Calculated properties

* sapphire (aluminum oxide), aluminum-site antimony, charge -1, spin 1/2, about C3 symmetry, nucleus: Sb with 3 O at 2.08 Å, part of the defect and with the most spin: HSE f-electron spin density integrated over the atomic PAW sphere -0.001 electrons
* Co(cyclo[CCHCHCHCH])(CO)2 adsorbed on Si-terminated CoSi2(111) precovered with 1.3 Co(Cp) per nm², 1.49 nm² cell: rev-vdW-DF2 (remark: this method missed its lab check on clean surfaces) E_f (vs. Co(s), CH4(g), H2O(g), H2(g)) 8.74 eV
* Ru(C2H5)/Ru(0001): rev-vdW-DF2 (remark: this method missed its lab check) E_f [reference phases: Ru(s), CH4(g), H2(g)] 2.01 eV
* amorphous oxide with a metal composition of In:Ga:Zn = 4:2:3, In atom (neighbours O at 2.06, 2.12, 2.14, 2.14 and 2.17 Å; nearest metal Ga at 2.87 Å; 2.61 Å from the defect) at interstitial H (charge +1; as a hydroxyl; nearest metals Zn at 2.5 Å, In at 2.6 Å, In at 2.9 Å, In at 3.1 Å and Ga at 3.2 Å): LAK ΔSCF on r²SCAN geometries (remark: not checked against measurements; a learned potential made the glass; without the cell's charged background, about 0.2 eV higher per unit of positive charge) core-electron binding energy shift ΔCEBE of In 3d from the In mean in the defect-free film 0.38 eV
* amorphous InGaZnO4 (cooled at 3 K/ps), In atom (neighbours O at 2.05, 2.09, 2.18, 2.24 and 2.25 Å; nearest metal In at 3.13 Å; 2.4 Å from the defect) at an O vacancy (charge +1; the missing O was bonded to 2 In and 1 Ga; nearest metals Ga at 1.7 Å, In at 1.9 Å, In at 2.4 Å, Zn at 3.2 Å and Zn at 3.3 Å): HSE06 on r²SCAN geometries (remark: a learned potential made the glass; this form is never the stable one in HSE06) s-projected atomic spin population (PAW sphere) -0.001 electrons, np↑ − np↓ within the atomic PAW sphere -0.001 electrons, l = 2 spin population in the atom's PAW augmentation sphere 0.001 electrons
* ZnO (hexagonal, P63mc) with 2.78% Hf occupancy on the Zn site (1.2×10²¹ cm⁻³), periodic neutral impurities, r2SCAN lattice of the undoped host, spin-orbit coupling neglected: r²SCAN (remark: not checked against measurements) Fermi level position above the CBM (pristine host, same electron density, compensating jellium) 1.691 eV
* gas-phase dissociative ionization e⁻ + TiCl(OMe)3 → TiCl(OMe)2 + OCH3⁺ (rearranged) + 2 e⁻: B2GP-PLYP-D3(BJ)//ωB97X-D3(BJ) (remark: not checked against measurements) thermodynamic threshold energy at 0 K 11.33 eV
* gas-phase reaction GeCl3(NSi2H6) → GeCl3 + NSi2H6, NSi2H6: disilylamido: a collision-limit estimate on r²SCAN-D4//PBE0-D3(BJ) (remark: not checked against measurements) upper bound on log10(k∞/s⁻¹) at 200 °C -17.3, upper bound on log10(k∞/s⁻¹) at 300 °C -10.8, upper bound on log10(k∞/s⁻¹) at 400 °C -6.2
* amorphous In-Ga oxide (In:Ga = 2:1), O atom (bonded to 2 In and 1 Ga; 3.00 Å from the defect) at an O vacancy (charge +2; the missing O was bonded to 3 In and 1 Ga; nearest metals In at 2.1 Å, Ga at 2.1 Å, In at 2.4 Å, In at 2.7 Å and Ga at 3.1 Å): LAK on r²SCAN geometries (remark: such values missed their lab check; a learned potential made the glass) ¹⁷O quadrupole coupling constant (C_Q) 4.27 MHz
* adatom of H on free-standing monolayer WS2 (2H) under 4% biaxial tension: rev-vdW-DF2 (remark: depends on the cell's size; the same atoms are lower as another defect; not checked against measurements) zero-charge defect formation energy, H2 gas reservoir 1.63 eV
* Co(CH2CHCH2)(CO) adsorbate on the Al/Co-terminated CoAl(110) facet: rev-vdW-DF2 (remark: this method missed its lab check) E_f (vs. Co(s), CH4(g), H2O(g), H2(g)) 3.65 eV
* the Σ19 (116)[1-10] symmetric tilt grain boundary in CsCl-type RuAl: r²SCAN min. Al-Al interatomic distance, d_min 2.67 Å, minimum Al-Ru internuclear distance 2.38 Å, min. Ru-Ru interatomic distance, d_min 2.54 Å
* Au in Fm-3m, P on Au's site: PBEsol + defect scattering theory specific residual resistivity (dilute limit) 9.57 μΩ cm per at.%
* aqueous cleavage of the Si-Si bond of SiH(OH)-SiH2 in the ring SiH(OH)(SiH2)3 (a cluster model of amorphous silicon) by HF2⁻, with 3 extra explicit water molecules and 1 M etchant, via an associative route: ωB97M-V/C-PCM//B3LYP-D4 (remark: this method missed its lab check; the change with temperature is unreliable) log10 of the per-bond transition state theory rate in s⁻¹ at 80 °C in 1 M etchant 4.4
* a-HfO2 (6.7 OH/nm²), reaction Hf(NMe2)4 → HfC8H24N4(H)* (in which the surface's O-H bond parts, with what it took from the surface in brackets; Hf(NMe2)4 = tetrakis(dimethylamido)hafnium) at a full inhibitor layer of acetylacetone (enol) (bound by Hacac + OH* → C5H7O2* + H2O; 3.3 per nm²), surface cell area 1.19 nm², p = 10 Pa: transition-state theory on optB88-vdW//r²SCAN+rVV10 (remark: not checked against measurements; one patch of a glass that a learned potential made; the product can fall back, so it assumes a further step that takes 1 s; with estimated vibrations) log10 of the net turnover frequency in s⁻¹ at 150 °C, neglecting competing reactions -14.4, log10 of the net turnover frequency in s⁻¹ at 250 °C, neglecting competing reactions -15.6, log10 of the net turnover frequency in s⁻¹ at 350 °C, neglecting competing reactions -16.5
* WSSe/MoSe2 bilayer (AbA CaC stacking, top layer ordered S-W-Se from the interface outward), stacking sequence read from the bottom up, capital letters denote anions, lattice-matched by strain: optB86b-vdW (remark: not checked against measurements; sensitive to the choice of valence shells) energy measured from that of the AbA BcB registry 5.71 meV per unit cell, perpendicular distance between facing atomic planes of neighbouring layers 3.125 Å
* amorphous oxide with a metal composition of In:Ga:Zn = 5:1:3, In atom (bonded to 5 O and 1 H; to 5 O without the defect; 1.89 Å from the defect) at an O vacancy holding two H (charge 0; as two H on metals; the missing O was bonded to 3 In and 1 Zn; nearest metals In at 2.0 Å, In at 2.5 Å, Zn at 2.5 Å, In at 2.7 Å and In at 2.8 Å): r²SCAN (remark: such values missed their lab check, which had only other elements; a learned potential made the glass; includes a lasting rearrangement of the glass) ¹¹⁵In quadrupolar coupling constant C_Q 189 MHz, asymmetry ηQ of the quadrupole coupling tensor 0.38
* an isolated pair of neutral B and Ni atoms, lowest electronic state found: scalar-relativistic r²SCAN energy spacing of the two most stable electronic configurations identified at an interatomic distance of 0.8 Å 0.82 eV, energy spacing of the two most stable electronic configurations identified at an interatomic distance of 0.9 Å 0.99 eV
* the aqueous cleavage of the Sc-N bond of Sc(OH)2(H2O)-NHSc(OH)2(H2O) (a cluster model of ScN) by HF with H3O⁺, 3 further explicit waters, etchant at 1 mol/L, its parts already together, a path on which the metal first binds the new group: ωB97M-V/C-PCM//B3LYP-D4 (remark: this method missed its lab check; includes the metal's uptake of water; the metal may hold too few waters; forms with a further bridge, which can be much lower, were left out) Gibbs energy change ΔG for forming the prereaction complex from the separated reactants at 25 °C -182.6 kJ/mol, relative Gibbs energy of TS1 (Sc-F formation, 25 °C, separated reactants taken as zero) -132.1 kJ/mol, G(intermediate) − G(separated reactants) at 25 °C (bond intact, new non-aqua ligand on the metal) -216.8 kJ/mol, Gibbs free energy of the product complex relative to the separated reactants at 25 °C -234.4 kJ/mol
* Zr(NMe2)4 adsorbed on bare Co(0001), coverage 0.68 per nm², intact: r²SCAN+rVV10 minimum Zr-Co distance between adsorbate Zr and surface Co 2.63 Å, minimum N-Co distance between adsorbate N and surface Co 2.06 Å, largest change in Zr-N bond length on adsorption 0.174 Å, largest change in C-N bond length on adsorption 0.029 Å
* a-SiO2 (4.1 OH/nm²), reaction O-H* + Hf(MeCp)2Me(OMe) → O-Hf(MeCp)2Me* + MeOH (Hf(MeCp)2Me(OMe) = methoxo(methyl)bis(methylcyclopentadienyl)hafnium) at a full inhibitor layer of acetic acid (bound by AcOH + OH* → C2H3O2* + H2O; 3.4 per nm²), less one molecule per cell,, surface cell area 1.45 nm², p = 10 Pa: transition-state theory on r²SCAN+rVV10 (remark: not checked against measurements; one patch of a glass that a learned potential made; the slab has a lower form; with estimated vibrations) log10 of the frequency factor for reaction of the adsorbed molecule in s⁻¹ at 250 °C 10.9, log10[k(250 °C)/s⁻¹] for the adsorbed precursor state reacting 1.9
* hydroxylated m-ZrO2(-111) slab carrying 4.5 bridging OH per nm², reaction O-H* + MoO2Cl2 → O-MoOCl2(OH)*, slab cell with a surface area of 1.33 nm²: ωB97M-V//r²SCAN+rVV10 (remark: not checked against measurements) energy of the adsorbed products relative to the separated reactants -2.60 eV
* MeNH2 adsorbed on β-Si3N4(0001) with 6.0 NH2 and 6.0 NH per nm², coverage 0.67 per nm², intact: r²SCAN+rVV10 Bader charge on the adsorbate (net, positive for electron loss) -0.03 e, adsorption-induced change in vacuum level, ΔE_vac 0.33 eV
* Al-doped polar orthorhombic HfO2 (Pca2₁) with Al on 12.5% of cation sites and charge-compensating vacancies on 3.12% of O sites, (001) thin film under 0% biaxial strain, one quasirandom Hf28Al4O62 supercell: LDA (remark: not checked against measurements; a more distorted form of the stress-free polar phase is lower) mean strain-clamped static permittivity, electronic plus ionic 22.4, static dielectric constant perpendicular to the film plane at constant strain 25.3, one third of the trace of the optical dielectric tensor 4.91, low-frequency dielectric constant along [100], the long axis, at constant strain 18.5, static relative permittivity εr along the b axis at constant strain 23.4, static k value along the polar c axis at fixed strain 25.3
* Al7BN8 in Cm, monoclinic, aluminum-site arsenic, atomically ordered alloy, substitution at the 4b Wyckoff site, 4 neighbouring N atoms, average site–N distance 1.90 Å: r²SCAN with HSE06 band edges (remark: a further charge may be stable) upper limit of the stable charge-state range 2 e, lower limit of the stable charge states -2 e
* W vacancy in a stack of orthorhombic Hf0.5Zr0.5O2 between W(001) electrodes, at interface 1 in the electrode's terminating plane, bound to 2 Hf + 8 W, defect density 7.5×10¹³ per cm²: GGA-PBEsol (remark: one site in one model; the defect moves or rebonds away from this site; not checked against measurements) formation energy at the electrode's Fermi level (against bcc W) 0.75 eV
* a regular O atom near the interface of amorphous HfO2 on amorphous In3GaZn2O8, 1.7 Å into the amorphous In3GaZn2O8 from interface 1, total charge +1, reaction: O-H → H on another O, sought towards the channel's middle: HISS + transition-state theory with a kT/h prefactor (remark: one path at one site in one model; not checked against measurements) log10(kf/s⁻¹) with zero-point energy correction at 125 °C 4.4, log10(kf/s⁻¹) with zero-point energy correction at 400 °C 8.1
* the gas-phase dissociative electron attachment e⁻ + NbOCl → NbO + Cl⁻: PBE0-D3(BJ)//ωB97X-D3(BJ) (remark: not checked against measurements) thermodynamic threshold energy at 0 K 0.89 eV
* cleavage of the Nb–O bond by aqueous F⁻ in the NbO(OH)2-ONbO(OH)2 cluster model of Nb2O5, 3 extra explicit H2O, [etchant] = 1 M, incoming ligand coordinates to the metal first: ωB97M-V/C-PCM//B3LYP-D4 (remark: this method missed its lab check; includes the metal's uptake of water; the metal may hold too few waters; forms with a further bridge, which can be much lower, were left out) Gibbs energy change ΔG for forming the prereaction complex from the separated reactants at 25 °C -21.8 kJ/mol, relative Gibbs energy of TS1 (Nb-F formation, 25 °C, separated reactants taken as zero) -21.7 kJ/mol, G(intermediate) − G(separated reactants) at 25 °C (bond intact, new non-aqua ligand on the metal) -74.2 kJ/mol, G_rel(TS2) at 25 °C (Nb–O bond rupture, isolated reactants = 0) -8.0 kJ/mol, Gibbs free energy of the product complex relative to the separated reactants at 25 °C -34.7 kJ/mol
* 2H-WSe2 in P63/mmc, interstitial Li: r²SCAN+rVV10 with HSE06 band edges + a hydrogenic model with r²SCAN's band mass (remark: a lower state may be missing) E(+/0) - E_VBM 1.45 eV, E_CBM - E(+/0) 0.06 eV
* monoclinic (P21/c) ZrO2 with Lu on 12.5% of the cation sites and Ta on 12.5% of the cation sites, stress-free, one quasi-random Zr24Lu4Ta4O64 cell: r²SCAN+rVV10 mean Born dynamical charge of Lu 3.87 e, mean Born dynamical charge of Zr 5.31 e, mean Born dynamical charge of Ta 6.31 e, mean Born dynamical charge of O -2.63 e
* the gas-phase ligand exchange SiHCl3 + AlI3 → SiCl3I + AlHI2: transition-state theory with Eckart tunneling on ωB97M-V//ωB97X-D3(BJ) (remark: not checked against measurements) log₁₀ of the rate coefficient in cm³ molecule⁻¹ s⁻¹ at 100 °C in the high-pressure limit -28.6, log₁₀ of the rate coefficient in cm³ molecule⁻¹ s⁻¹ at 200 °C in the high-pressure limit -25.9, log₁₀ of the rate coefficient in cm³ molecule⁻¹ s⁻¹ at 300 °C in the high-pressure limit -24.0, log₁₀ of the rate coefficient in cm³ molecule⁻¹ s⁻¹ at 400 °C in the high-pressure limit -22.7